Relaxed structures from a DFT study of CH3CH adsorbed on Al/Cu-terminated θ-CuAl2(101)

They can include metastable forms and reference structures, such as a clean host or a free molecule. Learned potentials proposed many of the starting structures, and made any amorphous part.

A slab (Al48C2Cu24H4), relaxed in rev-vdW-DF2 with the first 30 atoms held:
78
Lattice="12.0884 0 0 -3.0221 11.6434 0 0 0 22.5" pbc="T T F"
Al 3.979 2.763 6
Al 10.023 2.763 6
Al 0.957 6.644 6
Al 7.001 6.644 6
Al -2.065 10.525 6
Al 3.979 10.525 6
Cu 0 1.254 6.348
Cu 6.044 1.254 6.348
Cu 3.022 5.135 6.348
Cu 9.066 5.135 6.348
Cu 0 9.016 6.348
Cu 6.044 9.016 6.348
Al 0.957 3.626 6.696
Al 7.001 3.626 6.696
Al 3.979 7.507 6.696
Al 10.023 7.507 6.696
Al 0.957 11.388 6.696
Al 7.001 11.388 6.696
Al 2.065 1.235 7.896
Al 8.11 1.235 7.896
Al -0.957 5.116 7.896
Al 5.088 5.116 7.896
Al 2.065 8.997 7.896
Al 8.11 8.997 7.896
Cu 3.022 3.607 8.244
Cu 9.066 3.607 8.244
Cu 0 7.488 8.244
Cu 6.044 7.488 8.244
Cu 3.022 11.369 8.244
Cu 9.066 11.369 8.244
Al 5.068 2.077 8.584
Al 11.116 2.089 8.583
Al 2.039 5.962 8.585
Al 8.104 5.967 8.592
Al -0.97 9.842 8.599
Al 5.079 9.849 8.625
Al 7.001 3.564 9.745
Al 0.975 3.558 9.752
Al 3.984 7.437 9.761
Al 10.041 7.452 9.784
Al 0.972 11.331 9.757
Al 7.038 11.355 9.771
Cu 3.008 2.034 10.143
Cu 9.043 2.046 10.139
Cu -0.013 5.915 10.143
Cu 6.032 5.925 10.146
Cu 9.052 9.797 10.126
Cu 2.976 9.793 10.162
Al 0.988 0.445 10.504
Al 7.003 0.494 10.492
Al 3.986 4.368 10.497
Al 10.043 4.355 10.478
Al 7.015 8.252 10.484
Al 0.846 8.276 10.574
Al 5.049 2.001 11.64
Al 11.083 1.974 11.635
Al 2.015 5.869 11.626
Al 8.078 5.852 11.614
Al 5.008 9.761 11.701
Al -1.115 9.775 11.898
Cu 3.062 0.427 12.032
Cu 9.051 0.441 12.021
Cu 0.036 4.267 12.018
Cu 6.059 4.312 12.028
Cu 3.018 8.175 12.03
Cu 9.102 8.152 12.067
Al 1.658 2.479 12.336
Al 7.701 2.53 12.333
Al -1.384 6.283 12.35
Al 4.655 6.377 12.342
Al 7.637 10.29 12.323
Al 1.612 10.243 12.366
H -2.436 10.818 13.275
C 9.302 9.757 13.375
C 9.383 9.335 14.84
H 8.903 8.361 15.008
H -1.658 9.24 15.175
H 8.889 10.067 15.501

A slab (Al48C2Cu24H4), relaxed in rev-vdW-DF2 with the first 30 atoms held:
78
Lattice="12.0884 0 0 -3.0221 11.6434 0 0 0 22.5" pbc="T T F"
Al 3.979 2.763 6
Al 10.023 2.763 6
Al 0.957 6.644 6
Al 7.001 6.644 6
Al -2.065 10.525 6
Al 3.979 10.525 6
Cu 0 1.254 6.348
Cu 6.044 1.254 6.348
Cu 3.022 5.135 6.348
Cu 9.066 5.135 6.348
Cu 0 9.016 6.348
Cu 6.044 9.016 6.348
Al 0.957 3.626 6.696
Al 7.001 3.626 6.696
Al 3.979 7.507 6.696
Al 10.023 7.507 6.696
Al 0.957 11.388 6.696
Al 7.001 11.388 6.696
Al 2.065 1.235 7.896
Al 8.11 1.235 7.896
Al -0.957 5.116 7.896
Al 5.088 5.116 7.896
Al 2.065 8.997 7.896
Al 8.11 8.997 7.896
Cu 3.022 3.607 8.244
Cu 9.066 3.607 8.244
Cu 0 7.488 8.244
Cu 6.044 7.488 8.244
Cu 3.022 11.369 8.244
Cu 9.066 11.369 8.244
Al 5.075 2.093 8.589
Al 11.112 2.078 8.591
Al 2.062 5.965 8.587
Al 8.094 5.962 8.586
Al 5.06 9.839 8.584
Al -0.951 9.851 8.617
Al 0.965 3.567 9.757
Al 7.023 3.558 9.763
Al 3.986 7.449 9.794
Al 10.039 7.437 9.761
Al 7.008 11.319 9.75
Al 0.986 11.36 9.762
Cu 3 2.048 10.13
Cu 9.048 2.03 10.147
Cu -0.01 5.921 10.144
Cu 6.037 5.912 10.142
Cu 9.058 9.799 10.146
Cu 2.995 9.805 10.158
Al 0.949 0.505 10.49
Al 6.996 0.468 10.531
Al 4.007 4.35 10.482
Al 10.03 4.365 10.505
Al 0.998 8.241 10.499
Al 7.024 8.234 10.506
Al 2.046 5.862 11.605
Al 8.066 5.864 11.648
Al 5.074 9.747 11.603
Al 5.019 1.986 11.665
Al 11.081 1.996 11.659
Al -1.009 9.76 11.667
Cu 9.094 0.41 12.033
Cu 2.987 0.455 12.006
Cu 0.021 4.31 12.03
Cu 6.08 4.276 12.029
Cu 9.093 8.177 12.032
Cu 3.133 8.184 12.114
Al 1.657 2.532 12.345
Al -1.371 6.375 12.346
Al 7.718 10.267 12.341
Al 1.623 10.354 12.327
Al 7.696 2.477 12.351
Al 4.685 6.316 12.351
C 2.686 9.407 13.681
H 3.523 10.063 13.983
H 1.247 8.028 14.58
C 2.096 8.667 14.867
H 2.845 8.018 15.354
H 1.734 9.371 15.639

A slab (Al48C2Cu24H4), relaxed in rev-vdW-DF2 with the first 30 atoms held:
78
Lattice="12.0884 0 0 -3.0221 11.6434 0 0 0 22.5" pbc="T T F"
Al 3.979 2.763 6
Al 10.023 2.763 6
Al 0.957 6.644 6
Al 7.001 6.644 6
Al -2.065 10.525 6
Al 3.979 10.525 6
Cu 0 1.254 6.348
Cu 6.044 1.254 6.348
Cu 3.022 5.135 6.348
Cu 9.066 5.135 6.348
Cu 0 9.016 6.348
Cu 6.044 9.016 6.348
Al 0.957 3.626 6.696
Al 7.001 3.626 6.696
Al 3.979 7.507 6.696
Al 10.023 7.507 6.696
Al 0.957 11.388 6.696
Al 7.001 11.388 6.696
Al 2.065 1.235 7.896
Al 8.11 1.235 7.896
Al -0.957 5.116 7.896
Al 5.088 5.116 7.896
Al 2.065 8.997 7.896
Al 8.11 8.997 7.896
Cu 3.022 3.607 8.244
Cu 9.066 3.607 8.244
Cu 0 7.488 8.244
Cu 6.044 7.488 8.244
Cu 3.022 11.369 8.244
Cu 9.066 11.369 8.244
Al 5.078 2.085 8.595
Al 11.11 2.087 8.573
Al 2.04 5.952 8.578
Al 8.083 5.963 8.59
Al -0.982 9.841 8.584
Al 5.044 9.836 8.597
Al 0.97 3.556 9.748
Al 7.021 3.571 9.74
Al 3.981 7.436 9.743
Al 0.962 11.329 9.736
Al 7.003 11.315 9.749
Al 10.03 7.446 9.764
Cu 9.07 2.033 10.135
Cu 9.038 9.797 10.147
Cu 3.035 2.026 10.15
Cu -0.025 5.916 10.15
Cu 6.012 5.892 10.153
Cu 2.984 9.823 10.183
Al 0.986 0.472 10.524
Al 6.977 0.549 10.475
Al 3.989 4.308 10.542
Al 10.021 4.37 10.498
Al 0.989 8.212 10.484
Al 6.995 8.229 10.508
Al 11.1 1.988 11.63
Al 2.021 5.838 11.63
Al 5.027 9.742 11.639
Al 8.039 5.838 11.667
Al -1.052 9.705 11.65
Al 4.991 1.947 11.898
Cu 3.018 0.392 12.034
Cu 9.069 0.415 12.015
Cu -0.004 4.303 12.03
Cu 6.045 4.259 12.05
Cu 3.046 8.136 12.014
Cu 9.05 8.156 12.035
Al 1.672 2.556 12.306
Al 7.759 2.554 12.304
Al 4.681 6.361 12.338
Al 1.595 10.133 12.345
Al 7.677 10.252 12.339
Al -1.397 6.368 12.354
H 5.831 0.258 13.191
C 4.722 0.325 13.29
C 4.335 0.52 14.76
H 3.254 0.391 14.916
H 4.589 1.534 15.112
H 1.83 11.446 15.418

A slab (Al48C2Cu24H4), relaxed in rev-vdW-DF2 with the first 30 atoms held:
78
Lattice="12.0884 0 0 -3.0221 11.6434 0 0 0 22.5" pbc="T T F"
Al 3.979 2.763 6
Al 10.023 2.763 6
Al 0.957 6.644 6
Al 7.001 6.644 6
Al -2.065 10.525 6
Al 3.979 10.525 6
Cu 0 1.254 6.348
Cu 6.044 1.254 6.348
Cu 3.022 5.135 6.348
Cu 9.066 5.135 6.348
Cu 0 9.016 6.348
Cu 6.044 9.016 6.348
Al 0.957 3.626 6.696
Al 7.001 3.626 6.696
Al 3.979 7.507 6.696
Al 10.023 7.507 6.696
Al 0.957 11.388 6.696
Al 7.001 11.388 6.696
Al 2.065 1.235 7.896
Al 8.11 1.235 7.896
Al -0.957 5.116 7.896
Al 5.088 5.116 7.896
Al 2.065 8.997 7.896
Al 8.11 8.997 7.896
Cu 3.022 3.607 8.244
Cu 9.066 3.607 8.244
Cu 0 7.488 8.244
Cu 6.044 7.488 8.244
Cu 3.022 11.369 8.244
Cu 9.066 11.369 8.244
Al 5.078 2.088 8.594
Al 11.114 2.08 8.592
Al 2.061 5.964 8.582
Al 8.099 5.961 8.586
Al 5.053 9.837 8.581
Al -0.952 9.852 8.613
Al 7.004 11.317 9.747
Al 0.97 3.568 9.76
Al 7.026 3.556 9.764
Al 3.983 7.448 9.795
Al 10.039 7.437 9.759
Al 0.985 11.355 9.768
Cu 3.005 2.045 10.129
Cu 9.053 2.032 10.146
Cu -0.009 5.921 10.145
Cu 6.042 5.908 10.135
Cu 9.055 9.799 10.138
Cu 2.989 9.805 10.174
Al 0.955 0.503 10.492
Al 6.997 0.475 10.527
Al 4.017 4.344 10.487
Al 10.032 4.366 10.506
Al 0.992 8.239 10.493
Al 7.038 8.225 10.498
Al 2.048 5.852 11.6
Al 5.09 9.746 11.562
Al 5.021 1.979 11.677
Al 11.087 1.997 11.658
Al 8.067 5.861 11.654
Al -1.022 9.753 11.651
Cu 9.102 0.412 12.028
Cu 2.999 0.451 12.009
Cu 0.026 4.309 12.032
Cu 6.082 4.277 12.031
Cu 9.091 8.174 12.033
Cu 3.121 8.17 12.12
Al 1.664 2.528 12.349
Al 7.7 2.479 12.349
Al 4.708 6.338 12.343
Al -1.367 6.379 12.345
Al 1.591 10.306 12.347
Al 7.723 10.266 12.339
C 2.437 9.211 13.739
H 1.724 8.532 14.236
H 4.135 10.503 14.257
C 3.431 9.794 14.725
H 4.037 9.009 15.211
H 2.913 10.342 15.534

A slab (Al48C2Cu24H4), relaxed in rev-vdW-DF2 with the first 30 atoms held:
78
Lattice="12.0884 0 0 -3.0221 11.6434 0 0 0 22.5" pbc="T T F"
Al 3.979 2.763 6
Al 10.023 2.763 6
Al 0.957 6.644 6
Al 7.001 6.644 6
Al -2.065 10.525 6
Al 3.979 10.525 6
Cu 0 1.254 6.348
Cu 6.044 1.254 6.348
Cu 3.022 5.135 6.348
Cu 9.066 5.135 6.348
Cu 0 9.016 6.348
Cu 6.044 9.016 6.348
Al 0.957 3.626 6.696
Al 7.001 3.626 6.696
Al 3.979 7.507 6.696
Al 10.023 7.507 6.696
Al 0.957 11.388 6.696
Al 7.001 11.388 6.696
Al 2.065 1.235 7.896
Al 8.11 1.235 7.896
Al -0.957 5.116 7.896
Al 5.088 5.116 7.896
Al 2.065 8.997 7.896
Al 8.11 8.997 7.896
Cu 3.022 3.607 8.244
Cu 9.066 3.607 8.244
Cu 0 7.488 8.244
Cu 6.044 7.488 8.244
Cu 3.022 11.369 8.244
Cu 9.066 11.369 8.244
Al 5.073 2.092 8.585
Al 11.127 2.094 8.594
Al 2.049 5.963 8.6
Al 8.089 5.961 8.619
Al -0.974 9.841 8.594
Al 5.072 9.846 8.58
Al 3.992 7.457 9.746
Al 0.978 11.319 9.745
Al 7.005 11.33 9.745
Al 0.986 3.573 9.776
Al 7.006 3.565 9.766
Al 10.022 7.437 9.781
Cu 3.02 2.038 10.143
Cu 9.058 2.052 10.143
Cu 3.02 9.808 10.14
Cu 9.052 9.811 10.13
Cu -0.016 5.922 10.16
Cu 6 5.925 10.167
Al 0.985 0.488 10.462
Al 7.011 0.502 10.499
Al 10.051 4.402 10.546
Al 1.017 8.246 10.456
Al 7.025 8.259 10.508
Al 3.831 4.428 10.588
Al 11.098 1.933 11.623
Al 5.05 2.012 11.625
Al 5.064 9.759 11.646
Al 8.116 5.917 11.681
Al -1.029 9.821 11.675
Cu 3.093 0.39 12.013
Cu 9.075 0.434 12.028
Cu 0.088 4.169 12.034
Cu 6.042 4.325 12.03
Al 1.828 5.999 12.003
Cu 3.067 8.219 12.03
Cu 9.082 8.22 12.037
Al 7.7 2.532 12.339
Al -0.815 7.178 12.344
Al 7.719 10.31 12.337
Al 1.676 2.366 12.384
Al 4.638 6.405 12.353
Al 1.708 10.277 12.359
C 0.335 5.991 13.467
H -0.42 5.156 13.612
H 1.585 7.151 14.832
C 0.9 6.289 14.861
H 1.467 5.432 15.262
H 0.101 6.523 15.585
